Calculated properties

| formula | case | method | remark | result |
|---|---|---|---|---|
| Si0.5Ge0.5(100)-(2×1), with one Cl on each dimer atom | C atom (in C2H6Al; bonded to 3 H and Al; one of 2 alike) of reacted AlMe3 (split into C2H6AlCl (with Cl from the slab, on Cl) and CH3 (on Si)), coverage 0.82 per nm² | r²SCAN+rVV10 | one random arrangement of the alloy; other products may be lower | smallest bond length d(C–H) 1.09 angstrom; longest C–H bond length 1.10 angstrom; C-Al bond distance 1.94 angstrom; height relative to the topmost heavy atom of the surface before adsorption 2.0 angstrom |
| bare GaAs(110) | C atom (bonded to 3 H and Ga; C-Ga 2.01 Å; one of 2 alike) of intact adsorbed GaMe3, coverage 0.74 per nm² | r²SCAN+rVV10 | at best metastable, as a reacted form is lower | smallest bond length d(C–H) 1.09 angstrom; longest C–H bond length 1.10 angstrom; height relative to the topmost heavy atom of the surface before adsorption 1.7 angstrom |
| bare β-Si3N4(0001) | C atom (bonded to 2 H and C, and to Si of the surface) of intact adsorbed C2H4, coverage 0.67 per nm² | r²SCAN+rVV10 | the surface is metastable, as it has a lower form | smallest bond length d(C–H) 1.09 angstrom; longest C–H bond length 1.10 angstrom; carbon–carbon bond length 1.53 angstrom; C(adsorbate)-Si(surface) bond distance 1.89 angstrom; height relative to the topmost heavy atom of the surface before adsorption 1.3 angstrom |
| hydroxylated MgO(111), with 13.1 bridging OH per nm² | C atom (bonded to 3 H and Ga; one of 3 alike) of intact adsorbed GaMe3, coverage 1.09 per nm² | r²SCAN+rVV10 | - | smallest bond length d(C–H) 1.09 angstrom; longest C–H bond length 1.10 angstrom; C-Ga bond distance 2.00 angstrom; height relative to the topmost heavy atom of the surface before adsorption 2.9 angstrom |